DFT results

DFT-LDA gives L11 PtCu in R-3m (+4.5% uniaxial strain along [0001]) (remark: doubtful) a DOS near EF (about ±0.2 eV) of 0.383 states/eV per atom.
DFT (PBEsol) predicts that RuO₂ in No. 136 has a DOS near EF (about ±0.2 eV) of 0.568 states/eV per atom, a Voigt–Reuss–Hill shear modulus of 97.11 GPa, a Hill Young's modulus EH of 261.7 GPa, an elastic stiffness coefficient c11 of 314.6 GPa, an elastic stiffness coefficient c12 of 271.2 GPa and an elastic stiffness coefficient c13 of 217.3 GPa.
DFT (PBEsol) predicts that ε-ZrH₂ in No. 139 (uniaxial strain ε = -1.2% along [100]) has a DOS near EF (about ±0.2 eV) of 0.210 states/eV per atom, a Fermi-surface average of vF of 4.306 10⁵ m/s, an unscreened plasma energy averaged over polarisation directions of 3.682 eV, a mean ρ0 × λ over crystal directions of 19.10 10⁻¹⁶ Ω m², an E_strain of 0.699 meV per atom and a uniaxial stress σ (positive in tension) of -1.868 GPa.
DFT (PBE) predicts that alpha-Sn (remark: doubtful) has a DOS near EF (about ±0.2 eV) of 0.084 states/eV per atom.
DFT (PBEsol) predicts that AgTi₃ in No. 139 (keeping the AgAl₃ lattice) has a DOS near EF (about ±0.2 eV) of 1.564 states/eV per atom, a Fermi-surface average of vF of 1.779 10⁵ m/s, an unscreened plasma energy averaged over polarisation directions of 3.344 eV, an ab-plane unscreened plasma frequency of 3.463 eV, an intraband plasma energy for polarisation parallel to the c axis of 3.092 eV and a mean ρ0 × λ over crystal directions of 10.24 10⁻¹⁶ Ω m².
DFT (PBEsol) predicts that TiTaCu₂ in No. 225 (keeping the TiTaMo₂ lattice) has a DOS near EF (about ±0.2 eV) of 1.264 states/eV per atom, a Fermi-surface average of vF of 1.894 10⁵ m/s, an unscreened plasma energy averaged over polarisation directions of 3.326 eV and a mean ρ0 × λ over crystal directions of 11.55 10⁻¹⁶ Ω m².
DFT (r2SCAN) predicts that NbRhCoAl in No. 99 has a DOS near EF (about ±0.2 eV) of 0.608 states/eV per atom and a Fermi-surface average of vF of 4.659 10⁵ m/s.
DFT (PBE) predicts that AuCu2In in P3m1 has a DOS near EF (about ±0.2 eV) of 0.257 states/eV per atom.
DFT (PBEsol) gives Ru₂Rh in No. 164 a DOS near EF (about ±0.2 eV) of 1.018 states/eV per atom, a Fermi-surface average of vF of 5.468 10⁵ m/s, a Voigt–Reuss–Hill shear modulus of 203.9 GPa, a Hill Young's modulus EH of 505.6 GPa, an elastic stiffness coefficient c11 of 635.3 GPa and an elastic stiffness coefficient c12 of 193.8 GPa.
Experimentally, Ag (Fm-3m) at ambient pressure has a plasma energy of 9.2 eV (Drude fit with constant interband permittivity). DFT (PBEsol) predicts that Ag in No. 225 (15 GPa) has a DOS near EF (about ±0.2 eV) of 0.246 states/eV per atom, a Fermi-surface average of vF of 14.65 10⁵ m/s, an unscreened plasma energy averaged over polarisation directions of 9.590 eV and a mean ρ0 × λ over crystal directions of 7.898 10⁻¹⁶ Ω m².
DFT-LDA gives Ta₂Ag in No. 164 a DOS near EF (about ±0.2 eV) of 0.751 states/eV per atom and a Fermi-surface average of vF of 4.684 10⁵ m/s.
DFT (r2SCAN) gives CsCl-type TiFe (keeping the TiRe lattice) (remark: doubtful) a DOS near EF (about ±0.2 eV) of 0.824 states/eV per atom, a Fermi-surface average of vF of 4.018 10⁵ m/s, a spin polarization P close to the Fermi level of -33.44 % and a largest local spin magnetic moment μ_spin of 2.316 μB.